{"compound": "AlPtNb", "space_group": "Pnma", "method": "DFT (r2SCAN)", "modulus of elasticity in shear [GPa]": 88.1, "Young modulus [GPa]": 230}
{"compound": "PdSrF4", "space_group": "I4/mcm", "method": "DFT (r2SCAN)", "modulus of elasticity in shear [GPa]": 24, "Young modulus [GPa]": 65}
{"compound": "caesium nitrite (CsNO2)", "space_group": "P3_121", "method": "r²SCAN+rVV10", "modulus of elasticity in shear [GPa]": 5, "Young modulus [GPa]": 13}
{"compound": "AuKTe", "space_group": "P6_3/mmc", "method": "r²SCAN+rVV10", "modulus of elasticity in shear [GPa]": 18.3, "Young modulus [GPa]": 46.5}
{"compound": "Sr2V2O7", "space_group": "C2/m", "method": "DFT (r2SCAN)", "modulus of elasticity in shear [GPa]": 23, "Young modulus [GPa]": 61}
{"compound": "Sb2O5", "space_group": "C2/c", "system": "no spin", "method": "r²SCAN+U", "modulus of elasticity in shear [GPa]": 89.1, "Young modulus [GPa]": 224}
{"compound": "Bi2AuLu3Tm3", "space_group": "P-62m", "method": "DFT (r2SCAN)", "modulus of elasticity in shear [GPa]": 32, "Young modulus [GPa]": 84}
{"compound": "sodium triborate (NaB3O5)", "space_group": "P2_1", "method": "DFT (r2SCAN)", "modulus of elasticity in shear [GPa]": 31, "Young modulus [GPa]": 75}